DFT results

Crystal; System; Functional; Remark; Favoured charge state with the Fermi energy at the 4H-SiC VBM [e]; Stable charge q for a Fermi energy at the 4H-SiC conduction-band edge [e]
a C vacancy near the interface of SiO2 on 4H-SiC(1-100); 2.0 Å into the 4H-SiC from interface 1, at a site bonded to 4 Si; HISS; "one site in one model; shallow levels aren't counted; the defect moves or rebonds away from this site; includes a wider rearrangement of the stack"; 2; -2